## Rb2PdPb6 (P-62m)
r2SCAN+rVV10 results
net spin moment: 0.0 μ_B/atom

## GaNaI₃Cl (P2₁/c, no. 14)
PBEsol results
calculated bandgap energy: 2.7 eV

## BaScO₃H (Pm, no. 6)
DD-r2SCANH with spin-orbit coupling results
lowest direct band-to-band transition energy minus band gap in DD-r2SCANH: 0.35 eV

## ZnTh₂Si₂ (Immm, no. 71)
r2SCAN results
net spin moment: 0.0 μ_B/atom

## RuZrSb (P6₃mc, no. 186)
r2SCAN results
net spin moment: 0.0 μ_B/atom

## LaAlH6 (R-3)
r2SCAN results
V/N: 10 A^3/atom

## RbC₂O₂ (P4/mmm, no. 123)
the Bethe-Salpeter equation (on r2SCAN's bands) results
lowest singlet exciton binding energy from the Bethe–Salpeter equation: 2.938 eV
first bright exciton energy above S1: 2226 meV
splitting between the lowest singlet and the first non-dark singlet: 2226 meV
singlet–triplet exchange splitting of the lowest exciton: 301.6 meV

## Bi₄Ca₃Sr (Pm-3m, no. 221)
r2SCAN results
V/N: 36 A^3/atom

## CdHg₂Te₂Br₂ (I2₁2₁2₁, no. 24), temperature: 300
Boltzmann equation in PET-MAD, on a structure that the potential relaxed and DFT didn't results
coherence (tunnelling) conductivity normalised to total κL at 300 K (BTE, MLIP force constants): 31 %
four-phonon scattering rate normalized to the total rate for heat-carrying phonons at 300 K (BTE with MLP force constants): 24 %
phonon mean-free-path at a normalised accumulated thermal conductivity of 0.5 at 300 K (Peierls–Boltzmann equation, ML interatomic potential): 15.1 nm

## Pt₃Zn₂O₈ (P4₃32, no. 212)
r2SCAN results
ΔEf: -0.9 eV per atom

## AuBaLiSb₂ (P4/nmm, no. 129)
phonons alone in PBEsol, at 300 K results
electron λ_mfp(300 K): 6.8 nm

## Pd₃La₇ (P6₃mc, no. 186)
r2SCAN results
ΔEf: -0.5 eV per atom